Calculated properties

We ran rev-vdW-DF2 on a molybdenum-on-titanium substitution in C49 TiSi<sub>2</sub> (Cmcm) (dopant: Mo, 25%) and found that its density of states within about 0.4 eV of the Fermi level is 0.412 states/eV per atom. We ran OFR2 on MgIrNiGa (F-43m) and found that its density of states within about 0.4 eV of the Fermi level is 0.404 states/eV per atom. When a neutral tellurium vacancy defect in La<sub>2</sub>PTe (R-3m) (28-atom supercell) is calculated with GGA-PBEsol, the density of states within about 0.4 eV of the Fermi level is 0.525 states/eV per atom. We ran r2SCAN meta-GGA on Cr5B2Ge (I4/mcm) and found that its density of states within about 0.4 eV of the Fermi level is 0.961 states/eV per atom. When a platinum-on-iridium substitution in YIrAsO (P4/nmm) (site fraction 1/8) is calculated with HSE03, the density of states within about 0.4 eV of the Fermi level is 0.274 states/eV per atom. We ran HSE06+D3(BJ) on TiNbSe (P4/nmm) and found that its density of states within about 0.4 eV of the Fermi level is 0.452 states/eV per atom. When HfZrNiGeSi (Cm) is calculated with AM05, the density of states within about 0.4 eV of the Fermi level is 0.519 states/eV per atom. When a selenium-on-tellurium substitution in Sn<sub>3</sub>AsTe<sub>2</sub> (P-1) (site fraction 1/12) is calculated with GGA-PBEsol, the density of states within about 0.4 eV of the Fermi level is 0.441 states/eV per atom. We ran HSE06 hybrid DFT on a neutral Mg-on-Zn antisite in Mg3Pt4Zn (I4/mmm) (32-atom cell) and found that its density of states within about 0.4 eV of the Fermi level is 0.200 states/eV per atom. We ran r2SCAN+rVV10 on a neutral calcium vacancy defect in CaCu<sub>3</sub>O<sub>4</sub> (Pm-3n) (32-atom supercell) and found that its density of states within about 0.4 eV of the Fermi level is 0.399 states/eV per atom. We ran HSE06 hybrid DFT on HfNi<sub>2</sub>B<sub>2</sub> (I4/mmm) and found that its density of states within about 0.4 eV of the Fermi level is 0.356 states/eV per atom. When a neutral scandium vacancy defect (site 1 of 3) in Sc<sub>2</sub>ZrCo<sub>3</sub> (P-3m1) (36-atom supercell) is calculated with r2SCAN+rVV10, the density of states within about 0.4 eV of the Fermi level is 0.525 states/eV per atom, the spin polarisation near the Fermi level is -1.58 %, the net spin moment of the cell is 7.033 μB and the largest spin moment on one atom is 1.176 μB.